DFT results

Within Boltzmann transport with scattering in proportion to the density of states (r2SCAN's bands fitted to HSE06's, with spin-orbit coupling), Se3S [P3121] (temperature: 600, bands: hse06, doping: 19) is found to have a thermopower at n = 10¹⁹ cm⁻³ and T = 600 K with a scattering rate proportional to the density of states of -268 μV K⁻¹ and a thermopower at 600 K for 10¹⁹ cm⁻³ hole doping with a scattering rate proportional to the density of states of 440 μV K⁻¹.